compound & case & functional & result \\
\hline
isolated system of one neutral potassium atom and one neutral lead atom & most stable electronic state found & scalar-relativistic r²SCAN & energy of the next electron configuration found above the lowest (2.2 Å apart) 0.18 eV; energy of the next electron configuration found above the lowest (2.4 Å apart) 0.65 eV \\
isolated system of one neutral calcium atom and one neutral tantalum atom & most stable electronic state found & scalar-relativistic r²SCAN & energy of the next electron configuration found above the lowest (1.1 Å apart) 0.50 eV; energy of the next electron configuration found above the lowest (1.2 Å apart) 0.73 eV; energy of the next electron configuration found above the lowest (1.3 Å apart) 0.20 eV; energy of the next electron configuration found above the lowest (1.4 Å apart) 0.19 eV; energy of the next electron configuration found above the lowest (1.5 Å apart) 0.26 eV; energy of the next electron configuration found above the lowest (1.6 Å apart) 0.06 eV \\
isolated system of one neutral copper atom and one neutral arsenic atom & most stable electronic state found & scalar-relativistic r²SCAN & energy of the next electron configuration found above the lowest (1.1 Å apart) 0.17 eV; energy of the next electron configuration found above the lowest (1.2 Å apart) 0.39 eV; energy of the next electron configuration found above the lowest (1.3 Å apart) 0.81 eV \\
isolated system of one neutral nitrogen atom and one neutral aluminum atom & most stable electronic state found & scalar-relativistic r²SCAN & energy of the next electron configuration found above the lowest (0.07 Å apart) 0.29 eV; energy of the next electron configuration found above the lowest (0.1 Å apart) 0.72 eV; energy of the next electron configuration found above the lowest (0.125 Å apart) 0.22 eV; energy of the next electron configuration found above the lowest (1.1 Å apart) 0.96 eV; energy of the next electron configuration found above the lowest (1.2 Å apart) 0.74 eV; energy of the next electron configuration found above the lowest (1.3 Å apart) 0.72 eV \\